Calculated properties

DFT (r2SCAN) run on monoclinic ZnSnSbP in Cc, (1 1 -1) surface plane finished: specific surface energy = 0.61 J/m^2